DFT results

HSE06 gives a rhodium dopant on a tin site in CuAl2-type FeSn2 (substituted fraction x = 1/16) (remark: not the ground state) a density of states N(E) averaged over approximately E_F ± 0.4 eV of 0.327 states/eV per atom, a DOS spin polarization near E_F of -11.80 %, a total magnetic moment per cell of 18.76 μ_B and a largest single-site spin moment (m_max) of 2.736 μ_B. HSE06@PBE gives a sulfur dopant on a selenium site (site 1 of 3) in ordered MoSe0.75Te1.25 [Pm, No. 6] (substituted fraction x = 1/6) a computed largest E_g near the Fermi energy of 0.927 eV and a computed energy gap between occupied and unoccupied states of 0.927 eV. PBEsol predicts that a cadmium dopant on a magnesium site in MgGd3O [R-3m, No. 166] (substituted fraction x = 1/6) has a ΔE_sub of -0.63 eV. AM05 gives the (100) LaRhAsO surface [P4/nmm, No. 129] (6.1 Å thick) a computed band gap E_g of 0.00 eV. r2SCAN predicts that a two-dimensional structure of Pd2Se3 has an ionisation energy of 4.98 eV. revM06 predicts that a neutral selenium vacancy in CuAlSeTe [I212121, No. 24] (calculated in a cell of 32 atoms) has a computed largest E_g near the Fermi energy of 3.498 eV and a computed energy gap between occupied and unoccupied states of 3.498 eV. r2SCAN predicts that neutral hydrogen in an interstitial position in Mg3Ga [P-6m2, No. 187] (48-atom cell, Mg-rich growth conditions) has a defect formation enthalpy ΔH_f of 0.15 eV. PBEsol gives the (10-10) HfCuZn surface [P-62m, No. 189] (11.7 Å thick) a density of states N(E) averaged over approximately E_F ± 0.2 eV of 0.834 states/eV per atom. PBEsol gives an antimony dopant on a sulfur site in monoclinic AgCNS (substituted fraction x = 1/8) a total magnetic moment per cell of 1 μ_B and a largest single-site spin moment (m_max) of 0.102 μ_B. r2SCAN predicts that a neutral indium vacancy (next to 4 As) in In5GaP4As2 [P-4m2, No. 115] (calculated in a cell of 24 atoms) has an average outward breathing displacement of the defect's nearest neighbours of -0.200 Å and a maximum change in position of a host atom of 0.200 Å. N12-SX predicts that the (10-10) hexagonal YH3O3 surface (10.8 Å thick) has a computed band gap E_g of 5.39 eV. r2SCAN predicts that a niobium dopant on a bismuth site in Bi2O2Te [I4/mmm, No. 139] (substituted fraction x = 1/10) has a density of states N(E) averaged over approximately E_F ± 0.4 eV of 0.242 states/eV per atom. r2SCAN gives an antimony dopant on an arsenic site (site 2 of 2) in Y4SiAs2Se [I-4m2, No. 119] (substituted fraction x = 1/8) a density of states N(E) averaged over approximately E_F ± 0.4 eV of 0.157 states/eV per atom. r2SCAN gives MgAg2Cu [I4/mmm, No. 139] a V/N of 16.0 Å3/atom. rev-vdW-DF2 gives the (010) PtSeTe surface [P21/m, No. 11] (9.8 Å thick) (remark: doubtful: it includes the strain energy of another functional's geometry) a surface energy σ of 1.03 J/m². HSE06 predicts that ordered HfSi0.5Ge0.5 [P4/mmm, No. 123] has a V/N of 19.3 Å3/atom. AM05 gives nine-layer rhombohedral BaRuO3 a density of states N(E) averaged over approximately E_F ± 0.4 eV of 0.601 states/eV per atom. r2SCAN gives the (10-10) Au2Cu3In surface [P-62m, No. 189] (17.0 Å thick) a work function φ of 4.80 eV. HSE03 predicts that MoCuAl4 [P4/mmm] has a density of states N(E) averaged over approximately E_F ± 0.4 eV of 0.423 states/eV per atom. r²SCAN+SOC gives MgPt2Ga [P63/mmc, No. 194] a density of states N(E) averaged over approximately E_F ± 0.2 eV of 0.343 states/eV per atom. r2SCAN gives the (110) Rb2MnCu2Te4 surface [C2/m, No. 12] (7.6 Å thick) a density of states N(E) averaged over approximately E_F ± 0.2 eV of 0.354 states/eV per atom, a DOS spin polarization near E_F of 61.79 % and a largest single-site spin moment (m_max) of 3.863 μ_B. HSEsol predicts that a germanium dopant on a boron site in Al2BP2As [I-4m2, No. 119] (substituted fraction x = 1/5) has a computed largest E_g near the Fermi energy of 1.056 eV and a computed energy gap between occupied and unoccupied states of 0.000 eV. SevenNet-0 (machine-learned potential) gives AgCu4Al3 [P3m1, No. 156] a stiffness matrix element C44 of 33.81 GPa, an isotropic Poisson ratio (VRH) of 0.365, a polycrystalline P-wave velocity of 4.860 km/s, a polycrystalline transverse sound velocity of 2.238 km/s and a Debye temperature from elastic constants of 310.0 K. r2SCAN predicts that a magnesium dopant on a tellurium site (site 5 of 5) in In7Te10 [R32, No. 155] (substituted fraction x = 1/20) (remark: doubtful: a label or description may not fit the structure that was computed) has a computed largest E_g near the Fermi energy of 0.656 eV and a computed energy gap between occupied and unoccupied states of 0.656 eV.